{"formula": "ScZr7", "sg": "Fm-3m, no. 225", "xc": "DFT (r2SCAN)", "first-neighbor distance r(Sc–Zr) [angstrom]": 3.21, "smallest zirconium–zirconium separation d_min [angstrom]": 3.21}
{"formula": "CaAuBi2", "sg": "I4/mmm, no. 139", "xc": "r2SCAN+rVV10", "ρ × λ (worst axis) [×10⁻¹⁶ Ω m²]": 22.0}
{"formula": "Na5PbO5", "sg": "C2/m, no. 12", "xc": "DFT (r2SCAN)", "plasma energy ħω_p [eV]": 1.15, "r.m.s. Fermi speed [×10⁵ m/s]": 1.71, "ρ_0λ product [×10⁻¹⁶ Ω m²]": 69.4, "minimum plasma frequency [eV]": 0.67, "max. plasma freq. [eV]": 1.53, "ρλ product along the best axis [×10⁻¹⁶ Ω m²]": 40.5}
{"formula": "K4Ta2S11", "sg": "P-1, no. 2", "xc": "r2SCAN+rVV10", "ratio of bulk modulus to shear modulus": 2.09, "P-wave velocity V_P [km/s]": 2.85, "transverse speed of sound [km/s]": 1.54, "mean sound speed [km/s]": 1.72, "θ_Debye [K]": 173, "theoretical minimum κ_L [W m⁻¹ K⁻¹]": 0.38}